LaYGeI₂, ultrathin sheet, -1.5% equibiaxial in-plane strain by DFT (r2SCAN) (remark: doubtful) -> CBM depth below vacuum 4.50 eV